First-principles data

compound & symmetry & method & result \\
\hline
KBaHI2 & P4/nmm & r²SCAN+rVV10 & ⟨q_Bader⟩(K) 0.81 e; ⟨q_Bader⟩(Ba) 1.48 e; ⟨q_Bader⟩(H) -0.71 e; ⟨q_Bader⟩(I) -0.79 e \\
Na4CdU3N8 & R-3m & r2SCAN & ⟨q_Bader⟩(Na) 0.85 e; ⟨q_Bader⟩(Cd) 1.06 e; ⟨q_Bader⟩(U) 2.48 e; ⟨q_Bader⟩(N) -1.48 e \\
Rb3Au2I & I4/mmm & r2SCAN & ⟨q_Bader⟩(Rb) 0.81 e; ⟨q_Bader⟩(Au) -0.81 e; ⟨q_Bader⟩(I) -0.81 e \\
NaSrPd4 & F-43m & r2SCAN & ⟨q_Bader⟩(Na) 0.80 e; ⟨q_Bader⟩(Sr) 1.36 e; ⟨q_Bader⟩(Pd) -0.54 e \\
Ba3ZnP3 & Cmce & r²SCAN+rVV10 & ⟨q_Bader⟩(Ba) 1.32 e; ⟨q_Bader⟩(Zn) 0.45 e; ⟨q_Bader⟩(P) -1.47 e \\
Ta2MoRh & P4/mmm & r2SCAN & ⟨q_Bader⟩(Ta) 0.93 e; ⟨q_Bader⟩(Mo) -0.56 e; ⟨q_Bader⟩(Rh) -1.30 e \\
CuMg2GaSe4 & I-42m & r2SCAN & ⟨q_Bader⟩(Cu) 0.43 e; ⟨q_Bader⟩(Mg) 1.64 e; ⟨q_Bader⟩(Ga) 1.10 e; ⟨q_Bader⟩(Se) -1.20 e \\
TiPd5Al2 & I4/mmm & r2SCAN & ⟨q_Bader⟩(Ti) 1.56 e; ⟨q_Bader⟩(Pd) -1.06 e; ⟨q_Bader⟩(Al) 1.88 e \\
Ho3Cu4Si4 & Immm & r2SCAN & ⟨q_Bader⟩(Ho) 1.56 e; ⟨q_Bader⟩(Cu) -0.32 e; ⟨q_Bader⟩(Si) -0.85 e \\
SrZn2GaSn & I4mm & r2SCAN & ⟨q_Bader⟩(Sr) 1.37 e; ⟨q_Bader⟩(Zn) -0.07 e; ⟨q_Bader⟩(Ga) -0.48 e; ⟨q_Bader⟩(Sn) -0.74 e \\
YPSe2S2 & P-1 & r²SCAN+rVV10 & ⟨q_Bader⟩(Y) 2.00 e; ⟨q_Bader⟩(P) 0.97 e; ⟨q_Bader⟩(Se) -0.57 e; ⟨q_Bader⟩(S) -0.91 e \\
CaAu2In5 & Immm & r2SCAN & ⟨q_Bader⟩(Ca) 1.47 e; ⟨q_Bader⟩(Au) -1.23 e; ⟨q_Bader⟩(In) 0.20 e \\